Q: What does DFT (PBEsol) give for a neutral vacancy on the Mg sublattice (site 1 of 2) in Mg2ZrSnO6 [R3] (40-site supercell, all Δμ = 0 relative to the elemental phases)?
A: The ΔE_f is 9.01 eV.

Q: What does DFT (PBEsol) give for neutral interstitial O in Rb4CuSi2O7 [P-1] (28-site supercell, all Δμ = 0 relative to the elemental phases)?
A: The ΔE_f is 0.78 eV.

Q: What does HSE06 hybrid DFT give for a neutral vacancy on the Zr sublattice in Zr2NbCN2 [I4/mmm] (30-site supercell, all Δμ = 0 relative to the elemental phases) (remark: doubtful: it includes the strain energy of another functional's geometry)?
A: The ΔE_f is 3.50 eV.

Q: What does DFT (PBEsol) give for a neutral vacancy on the Sc sublattice in ScZn2BiO6 [R3] (40-site supercell, all Δμ = 0 relative to the elemental phases)?
A: The ΔE_f is 13.19 eV.